- ZrCp(NMe2)3 adsorbed on bare Rh(111), non-dissociative adsorption, θ = 1.01 nm⁻²: vdW-DF2 shortest bond from adsorbate N to surface Rh 2.25 Å
- gaseous MoCl5(CO): PBE0-D3(BJ) dipole moment 0.36 D, HOMO energy -7.69 eV, theoretical HOMO-LUMO gap 2.56 eV, zero-point energy 38.2 kJ/mol, standard entropy at 298 K 452 J/(mol K), harmonic wavenumber of the strongest infrared band 377 cm-1
- tantalum [Im-3m], (750) face, stepped surface with (110) terraces, unreconstructed: DFT (PBEsol) (remark: not checked against measurements) surface energy 2.72 J/m² [measured: Ta (bcc, Im-3m): mean surface energy 2.8 J/m²]
- clean Ge(001)-(2×1) with its surface layer replaced by Si, reaction BH3(g) → BH2* + H* (dissociative adsorption) at the two atoms of one dimer (bare Si and bare Si), cell cross-section 2.56 nm² parallel to the surface: r2SCAN+rVV10 (remark: not checked against measurements) reaction energy (from the separated reactants to the product) -2.18 eV
- the reaction CH2OH* → CHOH* + H* on Ru(0001): harmonic transition-state theory on RPBE//rev-vdW-DF2 log10 of the forward rate constant in s⁻¹ (200 °C) 10.7, log10 of the forward rate constant in s⁻¹ (300 °C) 11.2, log10 of the forward rate constant in s⁻¹ (400 °C) 11.5, log10 of the backward rate constant in s⁻¹ (300 °C, per site at unit coverages) 8.5
- 4H-silicon carbide, complex formed by the O interstitial and a Cl atom occupying a C lattice site, most favourable atomic arrangement for each defect charge: r2SCAN meta-GGA (remark: its two charges lie on unlike sites or axes; not checked against measurements) transition level above valence band (+3/+1) 0.18 eV, pressure coefficient of the transition level's height above the valence band (+3/+1) -6 meV/GPa, pressure coefficient of the transition level's depth below the conduction band (+3/+1) 8 meV/GPa
- surface reaction C$_{2}$H$_{5}$_ads → C$_{2}$H$_{4}$_ads + H_ads on NiAl(110), Al/Ni termination: optB88-vdW//rev-vdW-DF2 (remark: not checked against measurements) reaction energy (each species adsorbed separately) 0.21 eV
- molybdenum [Im-3m], migration of a substitutional Ru impurity atom into a neighboring V_Mo, jump vector (0.5, 0.5, 0.5) in fractional coordinates, jump length 2.73 Å: RPBE + a wind-force scattering model (remark: the same calculation in r2SCAN missed its lab check; its sign is often wrong in transition metals) electron-wind coefficient K, the wind's effective charge times the resistivity (negative if pushed along the electron flow) (current along the jump) -147 μΩ cm
- silicon-I, Co interstitial, charge +1, spin 1, about Td symmetry, nucleus: Co with 10 Si at 2.42 to 2.74 Å, part of the defect and with the most spin: PBEsol on HSE06 geometries net spin on the atom (in its Voronoi cell) 1.300 electrons
- the gas-phase ion-pair formation e⁻ + tBuCl → CH3CCl(CH2)CH3⁺ (rearranged) + H⁻ + e⁻, parent molecule: tert-butyl chloride: r2SCAN-D4//ωB97X-D3(BJ) (remark: not checked against measurements) thermochemical threshold energy at 0 K 10.40 eV
- isolated neutral As–Ru diatomic system, lowest-lying state found, classical elastic scattering, repulsive part of the interaction, As initially at rest, vs. Ru lab kinetic energy: scalar-relativistic r2SCAN (remark: not checked against measurements) nuclear stopping cross section (at 235 eV) 503 eV Å², nuclear stopping cross section (at 705 eV) 973 eV Å², nuclear stopping cross section (at 2349 eV) 1750 eV Å², nuclear stopping cross section (at 7047 eV) 2810 eV Å²
- gas-phase ligand exchange Ni(CH2CHCH2)Cp + Al(CH3)3 → Ni(CH3)Cp + Al(CH2CHCH2)(CH3)2: ωB97X-D3(BJ) Ni-C distance (reacting bond in the first reactant) 1.94 Å, Ni-C Mayer bond order (reacting bond in the first reactant) 1.96, Hirshfeld charge on the Ni in the first reactant 0.10 e, Al-C distance (reacting bond in the second reactant) 1.96 Å, Al-C Mayer bond order (reacting bond in the second reactant) 1.05, Hirshfeld charge on the Al in the second reactant 0.59 e
- monoclinic zirconia [P2$_{1}$/c], O-site vacancy, charge state +2, at the O site coordinated by 3 Zr at 2.05–2.16 Å: r2SCAN meta-GGA Bader charge of O (one atom 2.2 Å from the defect's centre) -1.38 e, Bader charge of Zr (mean over 3 atoms 2.3 Å from the defect's centre) 2.62 e, Bader charge of O (one atom 2.4 Å from the defect's centre) -1.32 e, Bader charge of O (one atom 2.5 Å from the defect's centre) -1.32 e, Bader charge of O (mean over 3 atoms 2.7 Å from the defect's centre) -1.31 e, Bader charge of O (mean over 3 atoms 3.0 Å from the defect's centre) -1.36 e
- CH$_{2}$CHC(O)CHCHCHC* → CH$_{2}$CHC(O)CHCCHC* + H* on Ni(111): harmonic transition-state theory on rev-vdW-DF2 (remark: this method missed its lab check on barriers) log10 of the backward rate constant in s⁻¹ (300 °C, per site at unit coverages) 7.9
- isolated neutral O–Lu diatomic system, state: lowest found, energy reference: free atoms: scalar-relativistic ωB97M-V (remark: not checked against measurements) interaction energy (0.2 Å apart) 8990.5 eV, interaction energy (0.25 Å apart) 5477.0 eV, interaction energy (0.3 Å apart) 3555.1 eV, interaction energy (0.35 Å apart) 2376.6 eV, interaction energy (0.4 Å apart) 1630.4 eV, interaction energy (0.45 Å apart) 1150.7 eV
- a-Si$_{3}$N$_{4}$ with 4.3 NH$_{2}$/nm² and 4.3 NH/nm², tricarbonyl(trimethylenemethane)ruthenium adsorbed on a full inhibitor layer of acetic acid (bound by AcOH + NH2* → C2H3O2* + NH3; 4.3 per nm²), cell footprint 1.16 nm²: transition-state theory on r2SCAN+rVV10 (remark: not checked against measurements; one patch of a glass that a learned potential made; the slab has a lower form; with estimated vibrations) Arrhenius activation energy of molecular desorption (250 °C) 0.54 eV, log10 of the prefactor of molecular desorption in s⁻¹ (250 °C) 17.6, log10 of the rate constant of molecular desorption in s⁻¹ (150 °C) 11.1, log10 of the rate constant of molecular desorption in s⁻¹ (250 °C) 12.4